Simulation summary

[r2SCAN+rVV10] Cs3RbAg2P2 (Pm): m_h* at 4° from [10−1] = 1.1 m_e, hole effective mass along the b axis = 2.4 m_e, m_h* at 2° from [101] = 3.1 m_e
[r2SCAN] cesium palladium fluoride Cs3PdF6 (P4/mnc): basal-plane hole effective mass = 42 m_e
[r2SCAN] CuTaO3F (P-1): hole eff. mass (9° from c) = 11 m_e, m* of holes at 6° from the normal to (100) = 16 m_e
[r2SCAN+rVV10] thallium silver plutonium selenide Tl3AgPu2Se6 (C2/m): m_h* at 2° from [10−1] = 1.4 m_e, hole effective mass along the b axis = 3.0 m_e, m_h* at 3° from [101] = 6.0 m_e
[r2SCAN+rVV10] potassium lanthanum yttrium selenide K3La2YSe6 (C2/m): a-axis hole effective mass = 0.74 m_e, hole effective mass along the b axis = 0.75 m_e, hole effective mass perpendicular to the ab plane = 3.1 m_e
[r2SCAN] FrLi3S2 (C2/m): hole effective mass m_h* at 14° from the (001) normal = 0.68 m_e, hole effective mass along the b axis = 3.1 m_e, hole eff. mass (14° from a) = 4.3 m_e
[r2SCAN] TcCaO4Br (C2/m): hole effective mass along the b axis = 5.3 m_e, a-axis hole effective mass = 9.5 m_e
[r2SCAN+rVV10] rubidium thallium neptunium sulfide Rb3TlNp3S8 (R-3m): basal-plane hole effective mass = 1.0 m_e, hole effective mass along c = 22 m_e
[r2SCAN+rVV10] ScSI (Pmmn): a-axis hole effective mass = 0.23 m_e, hole effective mass along the b axis = 1.0 m_e, hole effective mass along c = 1.3 m_e
[r2SCAN+rVV10] C8H6F8N4O8 (P21/c): a-axis hole effective mass = 2.7 m_e
[r2SCAN+rVV10] rubidium potassium sodium bromide Rb2KNaBr4 (P2/m): m_h* at 7° from [101] = 3.2 m_e, m_h* at 6° from [10−1] = 3.2 m_e, hole effective mass along the b axis = 3.2 m_e
[r2SCAN] RbMgCO3F (P-62m): basal-plane hole effective mass = 2.3 m_e
[r2SCAN+rVV10] potassium thallium ruthenium chloride KTlRuCl6 (C2): m_h* at 19° from [101] = 2.9 m_e, hole effective mass along the b axis = 6.8 m_e, m_h* at 8° from [10−1] = 22 m_e
[r2SCAN] lithium gadolinium selenide LiGdSe2 (R-3m): basal-plane hole effective mass = 2.0 m_e, hole effective mass along c = 0.39 m_e
[r2SCAN] gold plutonium oxide AuPuO5 (P-1): hole eff. mass (2° from c) = 0.84 m_e, hole effective mass at 9° from the b axis = 1.5 m_e, m* of holes at 9° from the normal to (100) = 5.7 m_e
[r2SCAN+U] Fe3OF5 (P1): m_h* at 12° from [110] = 41 m_e